Simulation summary

r2SCAN+rVV10 gives CaIr2P2 (P3221) a density of 9.14 g/cm³, an energy above competing phases of -18 meV/atom and a cohesive energy of 5.88 eV/atom.
DFT-r2SCAN gives hexagonal NaNbS2 (P63/mmc) a density of 4.19 g/cm³, an energy above competing phases of -55 meV/atom and a cohesive energy of 4.78 eV/atom.
DFT-PBEsol predicts that Y2Zn3 (Cmcm) has a density of 6.03 g/cm³, an energy above competing phases of 31 meV/atom and a states at Fermi level of 0.82 per eV per atom.
DFT-HSE06 gives orthorhombic TiMoN2 (Pmmn) a density of 7.54 g/cm³ and an energy above competing phases of 26 meV/atom.
r2SCAN+U predicts that tetragonal Sr2MnGe2O7 (P-421m) has a density of 4.42 g/cm³ and an energy above competing phases of -7 meV/atom.
r2SCAN+rVV10 predicts that orthorhombic CsHg3Bi (Cmcm) has a density of 9.52 g/cm³, an energy above competing phases of 10 meV/atom, a cohesive energy of 1.34 eV/atom and a states at Fermi level of 0.34 per eV per atom.
DFT-r2SCAN gives monoclinic Gd3ONSe2 (C2/m) a density of 7.30 g/cm³, an energy above competing phases of 1 meV/atom and a cohesive energy of 6.04 eV/atom.
DFT-r2SCAN predicts that tetragonal Nb8In (I4/mmm) has a density of 8.58 g/cm³, an energy above competing phases of 27 meV/atom, a cohesive energy of 5.97 eV/atom and a states at Fermi level of 0.98 per eV per atom.
r2SCAN+rVV10 predicts that triclinic Ge2SeS (P-1) has a density of 4.74 g/cm³, an energy above competing phases of 30 meV/atom and a cohesive energy of 3.72 eV/atom.
DFT-r2SCAN gives monoclinic Y4SeS5 (C2/m) a density of 3.75 g/cm³, an energy above competing phases of 86 meV/atom and a cohesive energy of 5.67 eV/atom.
DFT-PBEsol predicts that rhombohedral Sn3Te4 (R-3m) has a density of 6.69 g/cm³, an energy above competing phases of 16 meV/atom and a states at Fermi level of 0.57 per eV per atom.
DFT-r2SCAN predicts that monoclinic Zr2Ni6Cu (C2/m) has a density of 8.64 g/cm³, an energy above competing phases of 29 meV/atom, a cohesive energy of 5.16 eV/atom and a states at Fermi level of 0.69 per eV per atom.